Computed values

Calculations on Eu3Mn2AmO8 [Amm2] with HSE06 hybrid DFT yield a highest Eu on-site moment magnitude within atom-centered spheres of 6.39 μ_B, a highest Am on-site moment magnitude within atom-centered spheres of 5.39 μ_B and a highest Mn on-site moment magnitude within atom-centered spheres of 3.39 μ_B.

With r2SCAN meta-GGA, we obtain for Mg2AuGe [Pmmn] an electronic density of states at the Fermi level N(E$_{F}$) of 0.25 per eV per atom.

Calculations on HgPbBr$_{4}$ [C2/m, No. 12] with r2SCAN+rVV10 yield a Hg–Br nearest-neighbor distance of 2.79 angstrom and a Pb–Br nearest-neighbor distance of 3.02 angstrom.

Calculations on Sr$_{5}$As$_{3}$H [P6$_{3}$/mcm, No. 193] with r2SCAN+rVV10 yield an EFG V$_{zz}$ (As) of 4.38 ×10²¹ V/m², an EFG asymmetry parameter η at the As site of 0.63, an unsigned quadrupole coupling constant (QCC) of As of 33.0 MHz, a highest NQR transition frequency for As of 17.5 MHz, an EFG V$_{zz}$ (H) of 0.046 ×10²¹ V/m² and an EFG asymmetry parameter η at the H site of 0.00.

Calculations on Y2Rh3Cu [R-3m] with r2SCAN meta-GGA yield an elastic modulus c$_{11}$ of 229 GPa, an elastic modulus c$_{12}$ of 111 GPa, an elastic modulus c$_{13}$ of 104 GPa, an elastic modulus c$_{33}$ of 239 GPa, an elastic modulus c$_{44}$ of 37.9 GPa and an elastic modulus c$_{14}$ of 10.5 GPa.

Calculations on C$_{16}$H$_{12}$BrN [C2, No. 5] with r2SCAN+rVV10 yield a C–H nearest-neighbor distance of 1.08 angstrom, a C–N nearest-neighbor distance of 1.16 angstrom, a nearest-neighbour C–C distance of 1.38 angstrom and a C–Br nearest-neighbor distance of 1.90 angstrom.

With r2SCAN meta-GGA, we obtain for Pt$_{12}$Pd$_{3}$W [P4/mmm, No. 123] a net magnetization of 0.09 μB/atom.

With r2SCAN+U+rVV10, we obtain for NiS$_{2}$O$_{6}$F$_{2}$ [P-3, No. 147] a Ni 3d orbital occupancy per atom of 8.2, an occupied Ni 3d band center relative to the valence band maximum of -2.16 eV, a S 3p orbital occupancy per atom of 1.3, an occupied S 3p band center relative to the valence band maximum of -6.55 eV, an O 2p orbital occupancy per atom of 4.9 and an occupied O 2p band center relative to the valence band maximum of -3.21 eV.

With r2SCAN meta-GGA, we obtain for V$_{2}$Se$_{3}$ [P2$_{1}$/m, No. 11] an elastic modulus c$_{46}$ of 11.0 GPa.

Calculations on ScCr2S4 [Imma] with r2SCAN meta-GGA yield a Sc atomic magnetic moment μ(Sc) of 0.12 μ_B.

With r2SCAN meta-GGA, we obtain for CsCaAsO4 [P21/m] a hole eff. mass (b direction) of 2.4 m_e and a valence-band hole effective mass at an angle of 2° to a of 18 m_e.

With r2SCAN meta-GGA, we obtain for Ag$_{4}$B$_{9}$Se$_{9}$ [P-1, No. 2] an enthalpy of formation of -0.22 eV per atom.

Calculations on Rh2NbIn [I4/mmm] with r2SCAN meta-GGA yield an interband ε$_{2}$ at 3 eV of 24 and an interband ε$_{2}$ at 5 eV of 8.5.

With r2SCAN+U, we obtain for Mg3MnO4 [Cmmm] a m$_{e}$* of 0.36 m_e.

With r2SCAN meta-GGA, we obtain for PtPd$_{2}$RhBa$_{8}$ [Cmmm, No. 65] a reflectivity at 450 nm of 35 %, a reflectivity at 550 nm of 37 %, a reflectivity at 633 nm of 48 % and a reflectivity at 650 nm of 50 %.

With r2SCAN shifted to the HSE06 gap, we obtain for WSc$_{2}$CeO$_{8}$ [Cmmm, No. 65] a long-wavelength index of refraction of 2.17, an ε$_{inf}$ of 4.70, an index of refraction at 589 nm of 2.23, a birefringence Δn at long wavelengths of 0.200, a Δn(589 nm) of 0.227 and an Abbe number (ν$_{d}$) of 24.